Computed values

amorphous SiO2 with 4.1 OH per nm², etch step (*O)2Si(OH)2 + HF(g) + HF(g) → (*O)SiF(OH)2 + *OH + HF(g) (HF breaking the Si-O back bond, with a second HF as the proton's relay), at a site where one Si atom starts bonded to O at 1.60, O at 1.63, O at 1.64, O at 1.64 Å, 1.45 nm² cell
functional: transition-state theory on ωB97M-V//r2SCAN+rVV10
remark: r2SCAN+rVV10 missed its lab check on barriers; a higher saddle may lie on the way; one patch of a glass that a learned potential made; one site of one small amorphous model; the surface is metastable, as it has a lower form
common logarithm of the elementary-step rate constant in s⁻¹ at 25 °C, referenced to the adsorbed state: -12.6
common logarithm of the elementary-step rate constant in s⁻¹ at 250 °C, referenced to the adsorbed state: -2.3
common logarithm of the elementary-step rate constant in s⁻¹ at 600 °C, referenced to the adsorbed state: 3.1

H/Si(001)-(2×1) surface, reaction GaCH3(g) + H* → GaH(CH3)* (insertion in a surface bond) at a surface Ge atom next to Ge, 2.36 nm² cell
functional: transition-state theory on HSE06-D3(BJ)//r2SCAN+rVV10 with a ωB97M-V cluster correction
remark: not checked against measurements
decadic logarithm of the unimolecular rate constant (s⁻¹) for reaction of the adsorbed complex at 800 °C: 6.5
decadic logarithm of the unimolecular rate constant (s⁻¹) for reaction of the adsorbed complex at 1000 °C: 7.4